Simulation summary

Q: What does r²SCAN give for Y4CoNi3Sn2 [Cm] (-1.5% biaxial strain in the (010) plane)?
A: The longest Sn bond length in the first coordination shell is 2.727 Å and the strain along the (010) plane normal is 1.728 %.

Task: estimate the r²SCAN result for GeSn3Te4 [P2/c] (under uniaxial strain of +3% in the [001] direction).
Answer: longest Sn bond length in the first coordination shell 3.430 Å and average transverse strain -0.930 %

Q: What does r²SCAN give for GeSi8Sn3 [Cm] (under uniaxial strain of -1.5% in the [001] direction)?
A: The longest Sn bond length in the first coordination shell is 2.722 Å and the average transverse strain is 0.277 %.

Q: What does HSE give for CuS3SnY [P2_1/m] ((001)-plane biaxial strain: -1.5%)?
A: The longest Sn bond length in the first coordination shell is 2.705 Å and the strain along the (001) plane normal is 1.095 %.

Q: What does r²SCAN give for AuCu5Sn2 [Amm2] ((001)-plane biaxial strain: -2.25%)?
A: The longest Sn bond length in the first coordination shell is 3.078 Å and the strain along the (001) plane normal is 3.462 %.

Task: estimate the r²SCAN result for Cu5Sn [Cmmm] (external pressure of 8 GPa).
Answer: longest Sn bond length in the first coordination shell 2.657 Å and ΔV/V -5.006 %

Q: What does HSE give for BaO3Sn2 [C2/c] (external pressure of 2 GPa)?
A: The longest Sn bond length in the first coordination shell is 2.093 Å and the ΔV/V is -4.367 %.

Task: estimate the r²SCAN result for NbSn2 [Fddd] (at 4 GPa).
Answer: longest Sn bond length in the first coordination shell 3.612 Å and ΔV/V -3.472 %

Q: What does r²SCAN give for Pd7Sn3 [C2/m] ((001)-plane biaxial strain: +2%)?
A: The longest Sn bond length in the first coordination shell is 3.522 Å and the strain along the (001) plane normal is -2.243 %.

Q: What does HSE give for Ge4SSeSn4Te6 [Pm] ((001)-plane biaxial strain: +1%)?
A: The longest Sn bond length in the first coordination shell is 3.408 Å and the strain along the (001) plane normal is -1.232 %.

Task: estimate the r²SCAN result for Co2Sn3Y3 [C2/m] ((001)-plane biaxial strain: -0.75%).
Answer: longest Sn bond length in the first coordination shell 3.468 Å and strain along the (001) plane normal 0.552 %

Task: estimate the r²SCAN result for Cu2HgSSe3Sn [Cm] (under uniaxial strain of -0.5% in the [001] direction).
Answer: longest Sn bond length in the first coordination shell 2.582 Å and average transverse strain 0.168 %

Q: What does r²SCAN give for Cu3Pd4Sn2 [C2/m] ((100)-plane biaxial strain: -2%)?
A: The longest Sn bond length in the first coordination shell is 2.913 Å and the strain along the (100) plane normal is 2.177 %.

Q: What does HSE06+D3 give for PtS6Sn2 [C2/m] ((001)-plane biaxial strain: -1%)?
A: The longest Sn bond length in the first coordination shell is 2.556 Å and the strain along the (001) plane normal is 0.837 %.

Q: What does r²SCAN give for MgSe4Sn2Sr [Cmmm] ((100)-plane biaxial strain: +3%)?
A: The longest Sn bond length in the first coordination shell is 3.069 Å and the strain along the (100) plane normal is -1.986 %.

Q: What does GGA-PBEsol give for Mn3Sn2 [Pnma] (-1.5% biaxial strain in the (001) plane)?
A: The longest Sn bond length in the first coordination shell is 3.133 Å and the strain along the (001) plane normal is 1.075 %.

Q: What does r²SCAN give for BiPd8Sn2 [C2/m] (under uniaxial strain of +0.8% in the [100] direction)?
A: The longest Sn bond length in the first coordination shell is 2.762 Å and the average transverse strain is -0.293 %.